Calculated properties

Compound  Space group  Functional  Remark  Result
monoclinic Cu2ZnSiTe2Se2  C2  r2SCAN meta-GGA  -  single-crystal elastic constant C11 102 GPa; single-crystal elastic constant C12 50.5 GPa; single-crystal elastic constant C13 38.1 GPa; single-crystal elastic constant C22 88.3 GPa; single-crystal elastic constant C23 50.7 GPa; single-crystal elastic constant C33 99.9 GPa
monoclinic Mn2RhSe4  C2/m  r2SCAN meta-GGA  -  single-crystal elastic constant C11 129 GPa; single-crystal elastic constant C12 61.9 GPa; single-crystal elastic constant C13 48.1 GPa; single-crystal elastic constant C22 120 GPa; single-crystal elastic constant C23 43.0 GPa; single-crystal elastic constant C33 124 GPa
triclinic La3AuS6  P-1  r2SCAN+rVV10  -  single-crystal elastic constant C45 1.2 GPa; single-crystal elastic constant C46 -5.7 GPa; single-crystal elastic constant C56 -1.3 GPa
orthorhombic YMg2Sn3  Cmmm  r2SCAN meta-GGA  -  single-crystal elastic constant C11 73.3 GPa; single-crystal elastic constant C12 51.7 GPa; single-crystal elastic constant C13 42.9 GPa; single-crystal elastic constant C22 71.6 GPa; single-crystal elastic constant C23 40.8 GPa; single-crystal elastic constant C33 102 GPa
monoclinic Ca2BiPtO6  P21/c  r2SCAN meta-GGA  -  single-crystal elastic constant C46 2.7 GPa
tetragonal Sb2O(SO4)2  P41212  r2SCAN meta-GGA  -  single-crystal elastic constant C11 64.4 GPa; single-crystal elastic constant C12 14.0 GPa; single-crystal elastic constant C13 5.6 GPa; single-crystal elastic constant C33 22.6 GPa; single-crystal elastic constant C44 15.4 GPa; single-crystal elastic constant C66 14.8 GPa
monoclinic C9H4Cl6O4  P21  r2SCAN+rVV10  -  single-crystal elastic constant C44 9.8 GPa; single-crystal elastic constant C55 10.6 GPa; single-crystal elastic constant C66 7.5 GPa; single-crystal elastic constant C15 -4.9 GPa; single-crystal elastic constant C25 -0.3 GPa; single-crystal elastic constant C35 -2.8 GPa
Ti4PdC2  Cmcm  r2SCAN meta-GGA  -  single-crystal elastic constant C44 86.8 GPa; single-crystal elastic constant C55 105 GPa; single-crystal elastic constant C66 128 GPa
SrAs2O4  C2  r2SCAN+rVV10  elastically unstable  single-crystal elastic constant C44 23.2 GPa; single-crystal elastic constant C55 5.2 GPa; single-crystal elastic constant C66 -1.8 GPa; single-crystal elastic constant C15 3.4 GPa; single-crystal elastic constant C25 -1.0 GPa; single-crystal elastic constant C35 2.1 GPa
orthorhombic Rh6Ga5Al  Immm  r2SCAN meta-GGA  -  single-crystal elastic constant C44 90.4 GPa; single-crystal elastic constant C55 53.2 GPa; single-crystal elastic constant C66 91.8 GPa
tetragonal Ca4Au3Bi  I4/mmm  r2SCAN meta-GGA  -  single-crystal elastic constant C11 80.9 GPa; single-crystal elastic constant C12 39.4 GPa; single-crystal elastic constant C13 32.0 GPa; single-crystal elastic constant C33 86.3 GPa; single-crystal elastic constant C44 23.9 GPa; single-crystal elastic constant C66 28.2 GPa
monoclinic La6C2O3N  C2/m  r2SCAN meta-GGA  -  single-crystal elastic constant C11 208 GPa; single-crystal elastic constant C12 76.8 GPa; single-crystal elastic constant C13 77.5 GPa; single-crystal elastic constant C22 210 GPa; single-crystal elastic constant C23 77.6 GPa; single-crystal elastic constant C33 182 GPa